CoTc3 (space group P63/mmc)
functional: r²SCAN
cell volume per atom: 13 A^3/atom

In2SrAs2 (space group P63/mmc)
functional: TASK
calculated difference between the minimum direct gap and the fundamental gap with the TASK functional: 0.00 eV

TiCl2F (space group Immm)
functional: r2SCAN+U+rVV10
four-phonon contribution to the total scattering rate of heat-carrying phonons at 300 K (BTE, r2SCAN+U): 16.3 %
Λ_50 (r2SCAN+U phonon BTE, 300 K): 12.0 nm

Cu2HgSiSe3S (space group Cm)
functional: r2SCAN+rVV10
heat of formation: -0.4 eV per atom

ordered Mg0.5Cd0.25Zn0.25Se (space group I-4)
functional: r²SCAN
magnetization M: 0.0 μ_B/atom

Al2Fe3Si4 (space group Cmcm)
functional: phonons alone in r2SCAN, at 300 K
electron mean free path λ at 300 K (r2SCAN): 13.3 nm

ZrSeS (space group P3m1)
functional: rev-vdW-DF2
cell volume per atom: 24 A^3/atom

Ga3CuHf2 (space group P3m1)
functional: r²SCAN
heat of formation: -0.5 eV per atom

NaMn3Br8 (space group C2/m)
functional: r2SCAN+U+rVV10
modulus of rigidity (G): 10 GPa
Young modulus: 25 GPa

Cs2Sb4S7 (space group C2/c)
functional: r2SCAN+rVV10
calculated energy gap: 1.8 eV

Sc3Se2S2 (space group R-3m)
functional: r²SCAN
modulus of rigidity (G): 23 GPa
Young modulus: 57 GPa

GaTi4C3 MAX phase(10-10) surface
functional: r²SCAN
surface energy γ: 2.1 J/m2